First-principles data

[LDA] VTi2Si3C6 [P3m1]: D(E) averaged from about 0.4 eV below to about 0.4 eV above EF = 0.311 states/eV per atom